perovskite potassium magnesium hydride(310) | r2SCAN | γ_surf 0.6 J/m2
VRh2 (Immm), (031) surface | r2SCAN | γ_surf 1.8 J/m2
tungsten phosphide(001) (I4_1md) | r2SCAN | γ_surf 1.9 J/m2
TcNi2B2 (C2/m), (31-2) surface, no spin | r2SCAN | γ_surf 2.4 J/m2
ZrTe (I41md), (102) surface | r2SCAN | γ_surf 1.2 J/m2
MgAu(118) (I4_1/amd) | r2SCAN | γ_surf 0.9 J/m2
Hf2Ta2HgSi (F222), (101) surface | r2SCAN | γ_surf 2.0 J/m2
monazite-type lead chromate(111), spin-restricted | r2SCAN+rVV10 | γ_surf 0.5 J/m2
Zn11P6S2(100) (I-43m) | r2SCAN+rVV10 | γ_surf 1.0 J/m2
Sr4CaO5 (I4/m), (001) surface | r2SCAN | γ_surf 0.6 J/m2
LiGaGeSiN4(230) (Pc) | r2SCAN (remark: may be polar) | γ_surf 2.1 J/m2
HfTi2Ni9(10-12) (P6_3/mmc), spin-restricted | r2SCAN | γ_surf 2.6 J/m2
Ti2WB2C2 (P-6m2), (10-10) surface | r2SCAN | γ_surf 2.8 J/m2
ThMn4C4 (I4/m), (370) surface | r2SCAN | γ_surf 1.7 J/m2
YCoC(112) (P4_2/mmc) | r2SCAN | γ_surf 2.1 J/m2
MnAl2(13-2) (C2/c) | r2SCAN | γ_surf 1.2 J/m2